DFT results

AuRbH3 [I4/mmm] | r2SCAN | ⟨V_Bader⟩(Rb) 27.2 Å³ | ⟨V_Bader⟩(Au) 28.4 Å³ | ⟨V_Bader⟩(H) 8.5 Å³
Mg3PbRb4F12 [Im-3m] | r2SCAN | ⟨V_Bader⟩(Rb) 23.3 Å³ | ⟨V_Bader⟩(Pb) 18.8 Å³ | ⟨V_Bader⟩(Mg) 4.7 Å³ | ⟨V_Bader⟩(F) 15.0 Å³
SnCdSbAs [I2_12_12_1] | r²SCAN+rVV10 | ⟨V_Bader⟩(Cd) 24.9 Å³ | ⟨V_Bader⟩(Sn) 27.9 Å³ | ⟨V_Bader⟩(Sb) 38.8 Å³ | ⟨V_Bader⟩(As) 32.6 Å³
Ti2NaCs3Cl9 [C2/m] | r²SCAN+U+rVV10 | ⟨V_Bader⟩(Cs) 35.4 Å³ | ⟨V_Bader⟩(Na) 8.6 Å³ | ⟨V_Bader⟩(Ti) 10.6 Å³ | ⟨V_Bader⟩(Cl) 30.1 Å³
AgAu6Sb [Fmmm] | r2SCAN | ⟨V_Bader⟩(Ag) 15.9 Å³ | ⟨V_Bader⟩(Au) 18.7 Å³ | ⟨V_Bader⟩(Sb) 19.1 Å³
MgCr3Pd12 [P4/mmm] | r2SCAN | ⟨V_Bader⟩(Mg) 5.4 Å³ | ⟨V_Bader⟩(Cr) 10.7 Å³ | ⟨V_Bader⟩(Pd) 16.7 Å³
Sc6O [Pnma] | r2SCAN | ⟨V_Bader⟩(Sc) 22.0 Å³ | ⟨V_Bader⟩(O) 12.7 Å³
C9H17Cl4N3O5Pt [P-1] | r²SCAN+rVV10 | ⟨V_Bader⟩(N) 10.3 Å³ | ⟨V_Bader⟩(H) 4.3 Å³ | ⟨V_Bader⟩(Pt) 13.9 Å³ | ⟨V_Bader⟩(C) 9.4 Å³ | ⟨V_Bader⟩(O) 16.5 Å³ | ⟨V_Bader⟩(Cl) 29.7 Å³
cubic barium plutonate | r²SCAN+U | ⟨V_Bader⟩(Ba) 25.2 Å³ | ⟨V_Bader⟩(Pu) 15.5 Å³ | ⟨V_Bader⟩(O) 15.1 Å³
ZnMnCr2F8 [C2/m] | r²SCAN+U | ⟨V_Bader⟩(Zn) 8.8 Å³ | ⟨V_Bader⟩(Mn) 10.3 Å³ | ⟨V_Bader⟩(Cr) 10.7 Å³ | ⟨V_Bader⟩(F) 13.9 Å³
AgCeSb2 [P4/nmm] | r²SCAN+rVV10 | ⟨V_Bader⟩(Ce) 21.8 Å³ | ⟨V_Bader⟩(Ag) 20.1 Å³ | ⟨V_Bader⟩(Sb) 30.2 Å³
Na2CoCO7S [P2_1] | r²SCAN+U | ⟨V_Bader⟩(Na) 8.8 Å³ | ⟨V_Bader⟩(Co) 9.8 Å³ | ⟨V_Bader⟩(C) 3.5 Å³ | ⟨V_Bader⟩(S) 3.5 Å³ | ⟨V_Bader⟩(O) 16.4 Å³
Cu2Pd4Ti3 [C2/c] | r2SCAN | ⟨V_Bader⟩(Ti) 9.9 Å³ | ⟨V_Bader⟩(Pd) 18.2 Å³ | ⟨V_Bader⟩(Cu) 14.0 Å³
Sc5SbSe4 [Immm] | r2SCAN | ⟨V_Bader⟩(Sc) 11.7 Å³ | ⟨V_Bader⟩(Sb) 35.7 Å³ | ⟨V_Bader⟩(Se) 29.9 Å³
Al4ZnIr3La2 [P-4m2] | r2SCAN | ⟨V_Bader⟩(La) 21.0 Å³ | ⟨V_Bader⟩(Ir) 32.9 Å³ | ⟨V_Bader⟩(Zn) 18.5 Å³ | ⟨V_Bader⟩(Al) 7.9 Å³
Zr2HfSc8 [C2/m] | r2SCAN | ⟨V_Bader⟩(Sc) 19.6 Å³ | ⟨V_Bader⟩(Hf) 38.2 Å³ | ⟨V_Bader⟩(Zr) 36.4 Å³
CuRhMgY [F-43m] | r2SCAN | ⟨V_Bader⟩(Y) 14.6 Å³ | ⟨V_Bader⟩(Mg) 6.2 Å³ | ⟨V_Bader⟩(Rh) 29.4 Å³ | ⟨V_Bader⟩(Cu) 21.6 Å³
Mg2GeS4 [Pnma] | r2SCAN | ⟨V_Bader⟩(Mg) 5.8 Å³ | ⟨V_Bader⟩(Ge) 12.8 Å³ | ⟨V_Bader⟩(S) 29.9 Å³
NiY2Ge2 [C2/m] | r2SCAN | ⟨V_Bader⟩(Y) 16.3 Å³ | ⟨V_Bader⟩(Ni) 16.9 Å³ | ⟨V_Bader⟩(Ge) 24.6 Å³
C18H12CoN2S2 [P21/c] | r²SCAN+rVV10 | ⟨V_Bader⟩(N) 11.7 Å³ | ⟨V_Bader⟩(H) 6.5 Å³ | ⟨V_Bader⟩(Co) 10.4 Å³ | ⟨V_Bader⟩(C) 10.0 Å³ | ⟨V_Bader⟩(S) 24.1 Å³
Ni5CaGe3 [P4/mbm] | r2SCAN | ⟨V_Bader⟩(Ca) 13.1 Å³ | ⟨V_Bader⟩(Ni) 12.2 Å³ | ⟨V_Bader⟩(Ge) 17.2 Å³
C20H12Cl4N2O2 [P-1] | r²SCAN+rVV10 | ⟨V_Bader⟩(C) 10.1 Å³ | ⟨V_Bader⟩(H) 5.4 Å³ | ⟨V_Bader⟩(O) 16.7 Å³ | ⟨V_Bader⟩(N) 19.8 Å³ | ⟨V_Bader⟩(Cl) 28.7 Å³
Sc3SiTe2 [C2/m] | r2SCAN | ⟨V_Bader⟩(Sc) 12.1 Å³ | ⟨V_Bader⟩(Si) 32.4 Å³ | ⟨V_Bader⟩(Te) 37.4 Å³
orthorhombic triiron boride | r2SCAN | ⟨V_Bader⟩(Fe) 10.3 Å³ | ⟨V_Bader⟩(B) 8.7 Å³
CrK3F6 [Fm-3m] | r²SCAN+U | ⟨V_Bader⟩(K) 20.1 Å³ | ⟨V_Bader⟩(Cr) 7.3 Å³ | ⟨V_Bader⟩(F) 16.4 Å³
Fe4Sc11 [Fm-3m] | r2SCAN | ⟨V_Bader⟩(Sc) 14.3 Å³ | ⟨V_Bader⟩(Fe) 35.7 Å³
Sb2Se [P1] | r²SCAN+rVV10 | ⟨V_Bader⟩(Sb) 30.8 Å³ | ⟨V_Bader⟩(Se) 33.3 Å³
C11H13NO [P2_1] | r²SCAN+rVV10 | ⟨V_Bader⟩(C) 9.9 Å³ | ⟨V_Bader⟩(H) 6.0 Å³ | ⟨V_Bader⟩(O) 16.8 Å³ | ⟨V_Bader⟩(N) 16.1 Å³
SnAu2Pd5 [I4/mmm] | r2SCAN | ⟨V_Bader⟩(Pd) 15.7 Å³ | ⟨V_Bader⟩(Au) 17.6 Å³ | ⟨V_Bader⟩(Sn) 15.2 Å³
PaTl5Te5 [C2/m] | r²SCAN+rVV10 | ⟨V_Bader⟩(Tl) 36.0 Å³ | ⟨V_Bader⟩(Pa) 23.2 Å³ | ⟨V_Bader⟩(Te) 42.0 Å³
RhRuVMg [F-43m] | r2SCAN | ⟨V_Bader⟩(Mg) 4.7 Å³ | ⟨V_Bader⟩(V) 9.8 Å³ | ⟨V_Bader⟩(Ru) 20.3 Å³ | ⟨V_Bader⟩(Rh) 20.3 Å³
Cu7Ag [C2/m] | r2SCAN | ⟨V_Bader⟩(Cu) 11.8 Å³ | ⟨V_Bader⟩(Ag) 15.3 Å³